crystal, space group, case, method, result
Hf2VAuC, P4/mmm, -, PBEsol, density of states within about 0.4 eV of the Fermi level 0.566 states/eV per atom; spin polarisation near the Fermi level -6.80 %
MoZnO4, No. 15, "freestanding sheet, 1 monolayer", r2SCAN, electron affinity 4.60 eV
InAl5, P4/mmm, "neutral In-on-Al antisite (site 3 of 3), 54-atom cell, In-rich", SevenNet-l3i5 (machine-learned potential), formation energy 0.25 eV
ordered Ga0.75Al0.25P0.25As0.75, No. 25, -, LDA, calculated band gap 0.86 eV